r2SCAN meta-GGA gives Bi₂GaIn (space group No. 160) (at the lattice parameters of InGaSb₂) a density of states within about 0.4 eV of the Fermi level of 0.084 states/eV per atom.
r2SCAN-L predicts that Sc4PdAu2Ga (space group R-3m) has a volume of 19.0 Å³ per atom.
r2SCAN+rVV10 predicts that P₂S₆V (space group No. 146) has a net moment of 0.11 μB per atom.
PET-OMat-S (machine-learned potential) gives NbNi₂Si₃ (space group No. 160) (remark: without LO-TO splitting) a top optical phonon of 363 cm⁻¹.
PBEsol+D3 gives AgK₅O₂Se (space group No. 123) ([001] axis strained uniaxially by -2%) (remark: doubtful) a hole mass (harmonic mean over directions) of 1.993 m_e.
r2SCAN meta-GGA gives AlRhRu₂ (space group No. 123) a density of 10.05 g/cm³, a mean distance to the nearest neighbour of 2.614 Å, a lattice constant a of 4.358 Å, a lattice constant c of 2.889 Å and a mean distance from the Rh site to its 8 nearest neighbours of 2.614 Å.
r2SCAN meta-GGA predicts that Cd₃Se₄Te₄Zn₅ (space group No. 160) ([0001] axis strained uniaxially by -1.5%) has an energy relative to the unstrained cell of 1.665 meV/atom and a uniaxial stress, positive in tension of -1.165 GPa.
HSE06 hybrid DFT gives I₄In₂Sn (space group No. 12) a theoretical smallest direct gap of 2.147 eV.
DFT-LDA predicts that AgTa (space group No. 123) has a volume of 16.4 Å³ per atom.
DFT (PBEsol) gives Al₃NiRu₂ (space group No. 123) a reflectance at 589 nm of 45.17 %, a refractive index at 589 nm of 2.404, an extinction coefficient at 589 nm of 2.439, a refractive index at 193 nm of 2.461 and an extinction coefficient at 193 nm of 1.597.
DFT-LDA gives Co3Ni5 (space group I-4m2) (on the lattice of Rh3Ni5) a net moment of 1.05 μB per atom.
vdW-DF-cx predicts that VTe (space group Cmcm) has a net moment of 0.00 μB per atom.